When the Ba_Hf–Ca_Hf complex in baddeleyite-type HfO₂ is calculated with DFT-HSE06 (remark: the host may rearrange around Ba_Hf–Ca_Hf(-2); the host may rearrange around Ba_Hf(0)), the association energy ((Ba_Hf-Ca_Hf)′′ from Ba_Hf× + Ca_Hf′′, positive if bound) is 1.01 eV.